| Formula | Symmetry | System | Functional | Remark | Result |
|---|---|---|---|---|---|
| 2H-MoSe₂ (P63/mmc) with a substitutional P_Se density of 5.0×10²⁰ cm⁻³ (1.56% of the Se sublattice) | - | bulk layered crystal, periodic array of neutral dopants, at the undoped r2SCAN+rVV10 lattice, no spin-orbit coupling | r²SCAN on r²SCAN+rVV10 geometries | not checked against measurements | exchange splitting of the conduction band minimum (minority minus majority spin) 0.002 eV |
| alpha-Al₂O₃ | - | Au on the Al site (Au_Al), charge +1, spin 1/2, about C1 symmetry, nucleus: Al with 6 O at 1.82 to 2.02 Å, 2.86 Å from the atom with the most spin | hybrid DFT (HSE06) | - | quadrupole coupling constant CQ(²⁷Al) -2.47 MHz; electric field gradient asymmetry parameter 0.50; atomic spin population (Voronoi partitioning) -0.003 electrons; Ns↑ − Ns↓ in the atom's PAW sphere -0.001 electrons; p-orbital spin population in the atom's PAW sphere -0.001 electrons; d contribution to the site's PAW-sphere spin magnetisation -0.001 electrons |
| monoclinic-phase HfO₂ (1̄11), bare prior to replacing O with 2 F (3.1 per square nanometre) | - | recoil ejection of HfF from the surface, kick along the outward normal to the group HfF as a whole with ligands that it shared with its neighbours, which has 4 Hf-O, 2 Hf-F and 1 F-Hf bonds to the surface and whose Hf lies 1.78 Å below the highest atom, 1.31 nm² cell at 0 K, one trajectory after a recoil of 16.55 eV, the departing fragment being the kicked atoms with any ligands that hung on them, less any that have broken away | r²SCAN molecular dynamics | may be off, as the trajectory didn't conserve energy well | backward pull on the departing fragment at 150.43 fs 4.70 eV/Å; backward pull on the departing fragment at 206.83 fs 0.68 eV/Å; backward pull on the departing fragment at 281.67 fs 1.17 eV/Å |
| a-InGaZnO₄ (low density, 5.24 g/cc) | - | Zn atom (neighbours O at 1.99, 2.00 and 2.03 Å; H at 1.73 Å; nearest metal Zn at 2.73 Å; 1.73 Å from the defect) at an O vacancy with one H 2.3 Å away (charge +1; as H on metal; the missing O was bonded to 1 In, 1 Ga and 1 Zn; the metals nearest to the vacant site are In at 2.1 Å, Zn at 2.4 Å, Ga at 3.3 Å, In at 3.5 Å and Zn at 3.7 Å) | HSE06 on r²SCAN geometries | such values missed their lab check; a learned potential made the glass; includes a lasting rearrangement of the glass | QCC C_Q for Zn-67 14.4 MHz; quadrupolar asymmetry parameter ηQ 0.89 |
| wurtzite GaN | - | As-vacancy pair (As_N–V_N), net spin 0 μB at charge +3 and 1 μB at charge +2, in a metastable form at charge +2 | HISS + one-dimensional multiphonon theory with HSE06 coupling | one charge is never the lowest (negative U); the repulsion is overstated; such values missed their lab check badly, and real capture can be far faster | direct multiphonon-emission cross section for valence-band hole capture at 300 K, q = +2 2.7e-19 cm² |
| gaseous InMe(acac) | - | name: (acetylacetonato)(methyl)indium | G0W0@ωB97X-D3(BJ)//ωB97X-D3(BJ) | not checked against measurements | ionization energy of occupied level 7, counted from the highest, degenerate levels grouped 11.8 eV; ionization energy of occupied level 8, counted from the highest, degenerate levels grouped 12.4 eV; ionization energy of occupied level 9, counted from the highest, degenerate levels grouped 13.1 eV; ionization energy of occupied level 10, counted from the highest, degenerate levels grouped 13.6 eV; ionization energy of occupied level 11, counted from the highest, degenerate levels grouped 13.7 eV; ionization energy of occupied level 12, counted from the highest, degenerate levels grouped 14.3 eV |
| a 2-atom Al cluster on monolayer 1T-SnS2 | - | unreacted with the surface | r²SCAN+rVV10 | this method missed its lab check; rests on an intact structure that is metastable against reacting with the surface | flat-lying to heaped or upright conversion energy 0.65 eV |
| hydrogen-passivated Si₀.₅Ge₀.₅(100)-2×1 surface with a single H bonded to every dimer atom | - | etch step (*Ge)2(*SiH)Ge• + COF2(g) → (*Ge)2(*SiH)GeF + COF(g) (the dangling bond taking F from COF2), 1.22 nm² cell | r²SCAN+rVV10 | one random arrangement of the alloy | r(Ge–F) (newly formed bond, product) 1.77 Å |
| reaction O2* → 2 O* on Ru(10-15) precovered with 2.2 tmm per nm² | - | 1.35 nm² cell, tmm: trimethylenemethane | RPBE//rev-vdW-DF2 | the layer rearranges into a lower form than its reference; counts from the reactant's rearranged layer; the search may have missed a lower arrangement of the layer; no saddle was found on the path | maximum of the proposed path's energy profile (separately adsorbed products set to zero) 3.42 eV |
| Co | P6₃/mmc, no. 194 | step running along [12̄10] that results from misorientation towards (101̄0) on the (101̄1) surface, unreconstructed, terrace ending in a close pair of planes, one layer high, from the vicinal (30-32) surface with terraces 12.5 Å wide, second lowest-energy edge termination in PBEsol, whose least coordinated atom is Co with 6 neighbours | r²SCAN+rVV10 on rescaled PBEsol geometries | this method missed its lab check; a single point with large forces left, so relaxing it would change the energy; depends on the convention for the terraces' area, here their perpendicular projection | energy to form one repeat length of step edge 416 meV; step formation energy β per unit length 168.8 meV/Å |
| solid Ti(C18H15As)2Cl4 (C18H15As has SMILES c1ccc([As](c2ccccc2)c2ccccc2)cc1) | - | molecular crystal, space group P-1, 1 formula unit per primitive cell, an ordered model of a disordered crystal | rev-vdW-DF2 | this method missed its lab check on differences between like compounds; probably too high, as the crystal has no thermal expansion or disorder; a very soft mode may overstate the entropy and pressure | entropy change on sublimation at 298 K and 1 bar 352 J/(mol K) |
| hexagonal La2O3 | P-3m1 | Ge on La's site next to interstitial O, in its lowest form at each charge | hybrid DFT (HSE06) | not checked against measurements | relaxation volume at charge +2, Fermi level at the top of the valence band 11.9 Å^3; relaxation volume (charge state +2, electron reservoir at the CBM) 13.6 Å^3 |